{"compound": "perovskite SrTiO3:La,Al (1 La_Sr + 1 Al_Ti per 4 f.u.)", "system": "lowest arrangement found, (001) film clamped to the lattice of SrRuO3, space group P1, pseudocubic axes a ≤ b", "method": "r2SCAN+rVV10", "remark": "this method missed its lab check; for one orientation of the dopants; the cell is polar, so this may be a frozen ferroelectric's response; r2SCAN+rVV10 missed a lab check of how strain shifts anatase's soft mode; omits the quantum motion that keeps real SrTiO3 non-polar", "soft-mode wavenumber along a [cm⁻¹]": 54, "soft TO mode frequency for E ∥ b [cm⁻¹]": 37, "soft TO mode frequency for E ∥ c [cm⁻¹]": 145, "fraction of the a-axis ionic permittivity due to the soft mode": 0.29, "ratio of the soft-mode dielectric strength to the ionic permittivity along b": 0.17, "c-axis soft-mode contribution normalized to the c-axis ionic dielectric constant": 0.10}